DFT results

Sr2AlVO6 (space group Fm-3m)
functional: LDA
volume: 10.5 Å³/atom

SrAl₂S₄ (space group I422, No. 97)
functional: PBEsol
volume: 22.8 Å³/atom

AlAsSiS (space group P3m1, No. 156)
functional: rev-vdW-DF2
volume: 22.6 Å³/atom

AuCu2VSe4 (space group P-42m)
functional: PBEsol
volume: 22.5 Å³/atom

Sr3PBr3 (space group Pm-3m)
functional: r2SCAN
volume: 34.0 Å³/atom

Cu₂GeSSe₂ (space group Cmc2₁, No. 36)
functional: PBEsol
volume: 20.0 Å³/atom

Al₂Sn₂Se₃S (space group Fmm2, No. 42), -4.5% uniaxial strain along [010]
functional: LDA
volume: 23.7 Å³/atom

Ca₃Ag₂ (space group Immm, No. 71)
functional: PET-OMAD-S (machine-learned potential)
volume: 28.0 Å³/atom